gaseous Hdmpd, name: 2,4-dimethyl-1,3-pentadiene by binary-encounter-Bethe (BEB) theory on G0W0 levels//ωB97X-D3(BJ) (remark: not checked against measurements) -> electron energy at the peak of the ionization cross section 72 eV
gaseous GeCl3(OAc), name: (acetato)trichlorogermane by binary-encounter-Bethe (BEB) theory on G0W0 levels//ωB97X-D3(BJ) (remark: not checked against measurements) -> electron energy at the peak of the ionization cross section 76 eV
gaseous CClI, name: chloroiodomethylene by binary-encounter-Bethe (BEB) theory on G0W0 levels//ωB97X-D3(BJ) (remark: not checked against measurements) -> electron energy at the peak of the ionization cross section 62 eV
gaseous GeOCl, name: chlorooxogermanium by binary-encounter-Bethe (BEB) theory on G0W0 levels//ωB97X-D3(BJ) (remark: not checked against measurements) -> electron energy at the peak of the ionization cross section 72 eV
gaseous InH2Cl, name: chlorodihydridoindium by binary-encounter-Bethe (BEB) theory on G0W0 levels//ωB97X-D3(BJ) (remark: not checked against measurements) -> electron energy at the peak of the ionization cross section 70 eV
gaseous TeI, name: tellurium monoiodide by binary-encounter-Bethe (BEB) theory on G0W0 levels//ωB97X-D3(BJ) (remark: not checked against measurements) -> electron energy at the peak of the ionization cross section 50 eV